Computed values

* Nb$_{2}$MoB$_{6}$ [No. 191]: r2SCAN meta-GGA 450 nm reflectance 68 %, 550 nm reflectance 70 %, 633 nm reflectance 69 %, 650 nm reflectance 69 %
* Ba2NiSn6 [P-3m1]: r2SCAN meta-GGA 450 nm reflectance 54 %, 550 nm reflectance 52 %, 633 nm reflectance 54 %, 650 nm reflectance 54 %
* NiCu$_{2}$Au [No. 123]: r2SCAN meta-GGA 450 nm reflectance 58 %, 550 nm reflectance 64 %, 633 nm reflectance 66 %, 650 nm reflectance 66 %
* ScPd$_{5}$Si [No. 123]: r2SCAN meta-GGA 450 nm reflectance 59 %, 550 nm reflectance 61 %, 633 nm reflectance 57 %, 650 nm reflectance 56 %
* Cu2Au2Sb [P4/mbm]: r2SCAN meta-GGA 450 nm reflectance 63 %, 550 nm reflectance 65 %, 633 nm reflectance 70 %, 650 nm reflectance 71 %
* Zr$_{3}$RhAu$_{2}$Al$_{3}$ [No. 189]: r2SCAN meta-GGA 450 nm reflectance 52 %, 550 nm reflectance 48 %, 633 nm reflectance 51 %, 650 nm reflectance 52 %
* La6AgAl5 [Cmmm]: r2SCAN meta-GGA 450 nm reflectance 65 %, 550 nm reflectance 56 %, 633 nm reflectance 57 %, 650 nm reflectance 58 %
* Sr$_{2}$IrIn$_{6}$ [No. 164]: r2SCAN meta-GGA 450 nm reflectance 54 %, 550 nm reflectance 60 %, 633 nm reflectance 66 %, 650 nm reflectance 67 %
* PuAuBi$_{2}$ [No. 129]: r2SCAN+rVV10 450 nm reflectance 57 %, 550 nm reflectance 59 %, 633 nm reflectance 58 %, 650 nm reflectance 57 %
* HfTiAg$_{2}$Ge$_{4}$ [No. 99]: r2SCAN meta-GGA 450 nm reflectance 54 %, 550 nm reflectance 59 %, 633 nm reflectance 60 %, 650 nm reflectance 61 %
* LaMg$_{2}$Au$_{2}$Sn$_{2}$ [No. 166]: r2SCAN meta-GGA 450 nm reflectance 54 %, 550 nm reflectance 52 %, 633 nm reflectance 51 %, 650 nm reflectance 51 %
* SrMgGaSn$_{2}$ [No. 119]: r2SCAN meta-GGA 450 nm reflectance 55 %, 550 nm reflectance 54 %, 633 nm reflectance 54 %, 650 nm reflectance 53 %
* NiIr$_{2}$Zn$_{4}$ [No. 139]: r2SCAN meta-GGA 450 nm reflectance 57 %, 550 nm reflectance 57 %, 633 nm reflectance 62 %, 650 nm reflectance 63 %
* Rh$_{7}$Sn$_{3}$ [No. 12]: r2SCAN meta-GGA 450 nm reflectance 61 %, 550 nm reflectance 64 %, 633 nm reflectance 64 %, 650 nm reflectance 64 %
* Ta2Te3 [P21/m]: r2SCAN+rVV10 450 nm reflectance 37 %, 550 nm reflectance 36 %, 633 nm reflectance 40 %, 650 nm reflectance 40 %
* Ba3Au3Zn8 [C2/m]: r2SCAN meta-GGA 450 nm reflectance 58 %, 550 nm reflectance 59 %, 633 nm reflectance 65 %, 650 nm reflectance 65 %